PBE+D3(BJ) run on VSbCl in P3m1, #156, keeping the TaSbCl lattice finished: ⟨dNN⟩ = 2.513 Å, average nearest-neighbor distance at the 3-coordinate V site = 2.368 Å
DFT-HSE06 run on ordered Ge0.125Si0.875 in Cm, #8, at 1 GPa finished: calculated Eg^dir = 1.537 eV
DFT-PBEsol run on HfZr3O8 in P-42m, -1% biaxial strain in the (001) plane finished: volume = 11 Å³/atom
DFT-PBEsol run on fluorite-type BaBr2 in Fm-3m finished: bulk modulus K = 28 GPa [measured: BaBr2 (Pnma): bulk modulus = 38.6 GPa]
SevenNet-0 (machine-learned potential) run on intermetallic Be12Ta in I4/mmm, #139 finished: volume = 9 Å³/atom
DFT-PBEsol run on Rb2CaZnF6 (rubidium calcium zinc fluoride) in P4/mmm, #123 finished: volume = 16 Å³/atom
B3LYP run on ordered Si0.5Ge0.5 in P63mc, #186, relaxed from P63mc finished: calculated Eg^dir = 1.424 eV
DFT-PBEsol run on intermetallic TaTiWMo in Pmmn, #59, [100] axis strained uniaxially by +3% finished: volume = 16 Å³/atom
PET-OMat-S (machine-learned potential) run on Sc5AlN6 (scandium aluminum nitride) in C2/m, #12, biaxial ε∥ = -1%, (001) plane finished: volume = 11 Å³/atom
DFT-r2SCAN run on VSeNbO6 in Ima2, #46 finished: largest local spin magnetic moment μ_spin = 0.850 Bohr magnetons
DFT (LDA) run on In2PSb in Cm finished: DOS near EF (about ±0.2 eV) = 0.411 states/eV per atom
DFT-r2SCAN run on W3GeSi5 in Cm, #8, [010] axis strained uniaxially by +3% finished: lattice constant a = 12.02 Å, b lattice parameter = 4.708 Å, unit-cell edge length c = 4.529 Å, density = 10.07 g/cm3, ⟨dNN⟩ = 2.579 Å, minimum first-shell distance around W = 2.585 Å